{"compound": "rubidium zinc phosphate", "space_group": "#4", "method": "HSE", "calculated band gap [eV]": 5.70}
{"compound": "FeH6NaSr", "space_group": "#216", "method": "r²SCAN", "calculated smallest direct gap [eV]": 1.06}
{"compound": "AlH4", "space_group": "P-31m", "method": "r2SCAN+rVV10 shifted to the HSE06 gap", "threshold energy for direct absorption of 1 per micrometer [eV]": 5.50, "calculated absorption threshold measured from the band-gap energy [eV]": 0.31, "threshold energy for direct absorption of 10 per micrometer [eV]": 6.17, "direct contribution to the absorption coefficient at 589 nm [per μm]": 0.00, "ideal solar cell efficiency η (thickness L = 0.5 μm, direct absorption) [%]": 0.0}
{"compound": "Ca5MgZn4", "space_group": "P4/mmm", "method": "r²SCAN", "bare Drude plasma energy [eV]": 5.65, "lowest bulk plasmon energy [eV]": 11.33, "plasmonic quality factor −ε_1/ε_2 at 633 nm": 0.61, "solar absorptance of an opaque sample [%]": 30, "daylight transmittance of a 10 nm film [%]": 40, "hyperbolic window width [eV]": 0.00}
{"compound": "Al2Cu15Y2", "space_group": "#166", "method": "r²SCAN", "interband part of Im ε(ω) at a photon energy of 0.5 eV": 164, "interband part of Im ε(ω) at a photon energy of 0.75 eV": 76, "interband part of Im ε(ω) at a photon energy of 1 eV": 36, "interband part of Im ε(ω) at a photon energy of 1.25 eV": 21, "interband part of Im ε(ω) at a photon energy of 1.5 eV": 14, "interband part of Im ε(ω) at a photon energy of 2 eV": 11}
{"compound": "KTl2BS3", "space_group": "P21/m", "method": "r2SCAN+rVV10", "effective electron mass in the b direction [mₑ]": 0.23, "electron effective mass at 15° from the normal to the ab plane [mₑ]": 1.1, "effective mass m_n* for electrons 15° away from the a axis [mₑ]": 2.5}
{"compound": "Sc2CoAu", "space_group": "P4/mmm", "method": "r²SCAN", "bulk resistivity times mean free path along the axis where the product is largest [×10⁻¹⁶ Ω m²]": 34.8}
{"compound": "CoO12P4", "space_group": "#4", "method": "r2SCAN+U shifted to the HSE06 gap", "n(0)": 1.96, "optical permittivity ε_opt": 3.84, "index of refraction n for 589 nm light": 1.55, "static electronic birefringence": 0.602, "birefringence Δn at 589 nm": 0.845, "threshold energy for direct absorption of 1 per micrometer [eV]": 1.40}